Computed values

1. BaTiO3 (space group Amm2), Ir substituting for Ti, 1 in 6: MS1 (remark: doubtful: it includes the strain energy of another functional's geometry) energy of substitution 8.20 eV
2. Cr3Si-type Ti3Pt, silver at the platinum position (Ag(Pt)), substituted fraction x = 1/8: r²SCAN+rVV10 energy of substitution 2.80 eV
3. PtIn2 (space group Fm-3m), Rh substituting for In, 1 in 16: vdW-DF3-opt2 (remark: doubtful: it includes the strain energy of another functional's geometry) energy of substitution 0.98 eV
4. FeCoNi4S8 (space group I-4m2), N substituting for S (next to 1 Co and 3 Ni), 1 in 16: DFT-PBEsol energy of substitution 2.30 eV
5. YAgS2 (space group P3m1), zinc at the silver position (Zn(Ag)), substituted fraction x = 1/9: MACE-MPA-0+D3(BJ) (machine-learned potential) energy of substitution -0.17 eV
6. RuNi3Al4 (space group P4/mmm), iron at the nickel position (Fe(Ni)) (next to 8 Al and 6 Ni), substituted fraction x = 1/12: PET-OMat-S (machine-learned potential) energy of substitution 0.58 eV
7. YPt5Pd2 (space group Pbam), Au substituting for Pd, 1 in 8: DFT (r2SCAN) energy of substitution 0.20 eV
8. Nb2WAlC2 (space group P63mc), indium at the aluminum position (In(Al)), substituted fraction x = 1/8: DFT-PBEsol energy of substitution 0.56 eV
9. MnAl12 (space group Im-3), Co substituting for Mn, 1 in 4: vdW-DF2 energy of substitution 0.13 eV
10. TiMnCoSn (space group F-43m), iron at the manganese position (Fe(Mn)), substituted fraction x = 1/8: DFT (r2SCAN) energy of substitution -1.84 eV
11. Sc3NiAu2 (space group P4/mmm), Pt substituting for Au, 1 in 8: DFT-PBEsol energy of substitution -0.79 eV
12. V4Mo3Co (space group P4/mmm), manganese at the molybdenum position (Mn(Mo)) (8-fold site), substituted fraction x = 1/12: DFT-PBEsol energy of substitution -0.08 eV